MACE-MPA-0 (machine-learned potential) run on CuO5Zn4 (R3m) finished: isotropic shear modulus μ (Hill approximation) = 33.06 GPa, Young's modulus E in the Hill approximation = 91.21 GPa, elastic stiffness constant C11 = 190.0 GPa, elastic stiffness constant C12 = 104.7 GPa, elastic stiffness constant C13 = 85.83 GPa, elastic stiffness constant C33 = 200.4 GPa
SevenNet-0 (machine-learned potential) run on Cd3HgS3Se (P3m1) finished: isotropic shear modulus μ (Hill approximation) = 13.65 GPa, Young's modulus E in the Hill approximation = 37.44 GPa, elastic stiffness constant C11 = 67.24 GPa, elastic stiffness constant C12 = 41.54 GPa, elastic stiffness constant C13 = 34.98 GPa, elastic stiffness constant C33 = 77.86 GPa
SevenNet-0 (machine-learned potential) run on Hg6Se5Te (P3m1) finished: isotropic shear modulus μ (Hill approximation) = 7.80 GPa, Young's modulus E in the Hill approximation = 21.96 GPa, elastic stiffness constant C11 = 49.38 GPa, elastic stiffness constant C12 = 37.15 GPa, elastic stiffness constant C13 = 31.88 GPa, elastic stiffness constant C33 = 59.92 GPa
PBE run on hexagonal tungstic oxide (P6/mmm) finished: isotropic shear modulus μ (Hill approximation) = 112.5 GPa, Young's modulus E in the Hill approximation = 278.5 GPa, E − E(P4/nmm) = 25.96 meV/atom